Calculated properties

Calculations on a (100) film of LaNi2SnP (about 11 Å thick (on the ordered crystal's own axes)) with WC yield an E_vac − EF of 3.59 eV. Calculations on a (010)-oriented NiSc2As surface (space group No. 38) (film 7.3 angstroms in thickness) with BEEF-vdW yield an E_vac − EF of 3.78 eV. Calculations on the (100) surface of Pt2AgGa2 (space group P4/mbm) (11.1 Å film) with hybrid DFT (HSE06) yield an E_vac − EF of 4.99 eV. With DFT-PBEsol, we obtain for a (110) film of RuCo2Al (about 8 Å thick, with Ga for the outermost Al) an E_vac − EF of 4.94 eV. With DFT (r2SCAN), we obtain for the (100) surface of BaZn2Bi2 (space group I4/mmm) (5.0 Å film) an E_vac − EF of 3.92 eV. Calculations on a (100)-oriented ScY2Ge2 surface (space group No. 127) (film 3.6 angstroms in thickness) with DFT (r2SCAN) yield an E_vac − EF of 3.03 eV. With DFT (r2SCAN), we obtain for a substitutional I impurity at the Te site (I_{Te}) (next to 2 Hf and 1 Pt) in a sheet of PtHf2Se4Te2 (on 1 of 10 sublattice sites) (remark: doubtful) an E_vac − EF of 5.27 eV. With DFT-PBEsol, we obtain for a slab cut parallel to the (100) plane of BiMgCa (approximately 9 Å thick, indexed in the ordered unit cell, with La on the outermost Ca sites) an E_vac − EF of 3.25 eV. Calculations on the (010) surface of Ca2CuGe2 (space group C2/m) (4.3 Å film) with hybrid DFT (HSE06) yield an E_vac − EF of 2.93 eV. Calculations on a slab cut parallel to the (100) plane of FeCaC (approximately 12 Å thick, indexed in the ordered unit cell, with Cd on the outermost Ca sites) with DFT (LDA) yield an E_vac − EF of 4.61 eV. Calculations on the (100) surface of Sn2HgBi2 (space group P-1) (17.6 Å film) with DFT (r2SCAN) yield an E_vac − EF of 4.12 eV. With BEEF-vdW, we obtain for an isolated sheet of ZrHf3SeTe7 an E_vac − EF of 4.98 eV. Calculations on a slab cut parallel to the (001) plane of Mo2WNb3 (film thickness ~14 Å, {110}-oriented with respect to the parent cubic axes, Co in place of the outermost Mo) with DFT-PBEsol yield an E_vac − EF of 4.41 eV. With DFT-PBEsol, we obtain for a (110)-oriented Ba2PoMnO6 surface (space group No. 225) (film 8.7 angstroms in thickness) (remark: not the ground state) an E_vac − EF of 4.02 eV. Calculations on a (101)-oriented Co3Fe4 surface (space group No. 139) (film 8.3 angstroms in thickness) with optPBE-vdW yield an E_vac − EF of 4.29 eV. Calculations on a (110)-oriented Cu7Ag2 surface (space group No. 139) (film 7.7 angstroms in thickness) with DFT (LDA) yield an E_vac − EF of 4.92 eV. Calculations on the (010) surface of Ba2Al (space group C2/m) (9.1 Å film) with DFT-PBEsol (remark: doubtful: a label or description may not fit the structure that was computed) yield an E_vac − EF of 2.29 eV. With DFT-PBEsol, we obtain for a (0001)-oriented ordered W0.6Mo0.4 surface (space group No. 166) (film 4.5 angstroms in thickness) an E_vac − EF of 4.02 eV. Calculations on an isolated sheet of Sn2TaSe6 (space group No. 12) (1L) with rVV10 yield an E_vac − EF of 5.44 eV. Calculations on a (100)-oriented NbZrSb surface (space group No. 62) (film 7.3 angstroms in thickness) with DFT (r2SCAN) yield an E_vac − EF of 2.85 eV. Calculations on the (11-20) surface of Li2UN2 (space group P-3m1) (6.9 Å film) with mBEEF yield an E_vac − EF of 2.60 eV. Calculations on a (010)-oriented Sc4AsTe4 surface (space group No. 12) (film 4.0 angstroms in thickness) with DFT (r2SCAN) yield an E_vac − EF of 4.13 eV. With DFT-PBEsol, we obtain for a (100)-oriented Fe4LuGe2 surface (space group No. 136) (film 7.0 angstroms in thickness) an E_vac − EF of 4.66 eV. Calculations on the (100) surface of MgHfBi (space group P4/nmm) (6.5 Å film) with r2SCAN+SOC yield an E_vac − EF of 3.91 eV. Calculations on a (001) film of NdTe (about 10 Å thick, with La for the outermost Nd) with PBEsol+U yield an E_vac − EF of 2.79 eV. With r2SCAN+rVV10, we obtain for a (001)-oriented CoGe surface (space group No. 62) (film 9.1 angstroms in thickness) an E_vac − EF of 4.69 eV. Calculations on a slab cut parallel to the (11-20) plane of VO (~9 Å thick, outermost O replaced by S) with hybrid DFT (HSE06) yield an E_vac − EF of 4.13 eV. Calculations on a (010)-oriented IrSbAs surface (space group No. 14) (film 9.5 angstroms in thickness) with DFT (r2SCAN) yield an E_vac − EF of 4.88 eV. Calculations on a (101)-oriented Pt2IrNb3 surface (space group No. 123) (film 10.9 angstroms in thickness) with DFT-PBEsol yield an E_vac − EF of 4.57 eV. With DFT (LDA), we obtain for the (100) surface of BaZn2AlGe (space group I4mm) (11.1 Å film) an E_vac − EF of 3.03 eV. Calculations on a (100)-oriented PtPd2Ge2 surface (space group No. 36) (film 3.8 angstroms in thickness) with HSEsol yield an E_vac − EF of 4.85 eV. With HSEsol, we obtain for a (10-11)-oriented Ga3Ag3Mg surface (space group No. 166) (film 12.6 angstroms in thickness) an E_vac − EF of 4.41 eV.